{"compound": "Zr2Ni2Ag intermetallic", "space_group": "P4/mbm", "system": "substitutional Cu impurity at the Ni site, on 1 of 12 sublattice sites", "method": "AM05", "remark": "doubtful: it includes the strain energy of another functional's geometry", "substitution energy [eV]": 0.57}